barium oxide BaO (P6₃/mmc, no. 194), (101̄0) surface plane, 3.9 Å thin film by DFT (PBEsol) → E_surf 0.4 J/m2
orthorhombic SiS₂, Ir_Si center, sublattice concentration 1/16 by rVV10 → total spin magnetic moment of the cell 1 Bohr magnetons, maximum local spin moment 0.398 Bohr magnetons
intermetallic LaFe₅Al₇ (C2, no. 5) by DFT (PBEsol) → near-Fermi-level density of states (DOS, window half-width ≈ 0.4 eV) 0.697 states/eV per atom, spin polarisation near the Fermi level -16.69 %, maximum local spin moment 2.010 Bohr magnetons
MgZn₂S₂Se (Imm2, no. 44), (0 1 0) surface plane, 11.8 Å thin film by SOGGA → E_vac − E_VBM 5.9 eV
Rb₂PdBr₄Cl₂ (I4/mmm, no. 139), (1 0 1) surface plane, 5.9 Å thin film by sX-LDA (remark: doubtful: it includes the strain energy of another functional's geometry) → E_surf 0.1 J/m2
tetradymite-type Sb₂SeTe₂ (R3̄m, no. 166), Ge_Te center, sublattice concentration 1/14 by r2SCAN+D3(BJ) → substitution energy 1.6 eV
strontium tin germanide SrSn₂Ge₂ (P3̄m1, no. 164) by r2SCAN+rVV10 → near-Fermi-level density of states (DOS, window half-width ≈ 0.2 eV) 0.240 states/eV per atom
intermetallic Pd₄AuIn₃ (P4/mmm, no. 123), neutral Va_In center (site 3 of 3), 32-atom cell, chemical potentials of the pure elements by PET-MAD-S 1.6 (machine-learned potential) → formation energy 1.2 eV
Nb3Mo3PtAl (R3), Hg substituting for Al, 1 in 4 by DFT (r2SCAN) → unit-cell parameter a 7.205 Å, lattice parameter c 8.769 Å, average distance from the dopant site to its 12 nearest neighbors 2.918 Å, atomic volume change ΔΩ/Ω_0 0.845 %
sodium titanium fluoride Na₂TiF₆ (P3̄1m, no. 162), neutral Ti_Na center, cell size N_atoms = 27 by DFT (PBEsol) → calculated largest energy gap near the Fermi level 4.740 eV, calculated energy gap between occupied and unoccupied states 0.032 eV
intermetallic Au₁₅AgIn₄ (P4/mmm, no. 123), Sn_In center (site 2 of 2), sublattice concentration 1/8 by DFT (r2SCAN) → near-Fermi-level density of states (DOS, window half-width ≈ 0.4 eV) 0.308 states/eV per atom
Sr3TiAl2O9 (P-3m1), neutral Al vacancy, 45-atom cell by DFT (PBEsol) → near-Fermi-level density of states (DOS, window half-width ≈ 0.4 eV) 0.723 states/eV per atom